{"formula": "MoFe2Al(110) slab", "sg": "Fm-3m", "case": "8.2 Å film", "xc": "r2SCAN", "remark": "not the ground state; doubtful", "calculated band gap E_g [eV]": 0.00}
{"formula": "Ta2Nb2CN(11-20) slab", "sg": "P3m1", "case": "7.8 Å film", "xc": "PET-MAD-S 1.6 (machine-learned potential)", "surface energy per unit area [J/m^2]": 3.25}
{"formula": "NbCr4Ga", "sg": "F-43m", "case": "neutral Cr-on-Ga antisite, 24-atom cell, from the pure elements", "xc": "r2SCAN", "formation energy [eV]": 0.95}
{"formula": "BaCdOS", "sg": "P6_3mc", "xc": "r2SCAN", "remark": "doubtful", "hole effective mass m_h* harmonically averaged over directions [mₑ]": 1.132}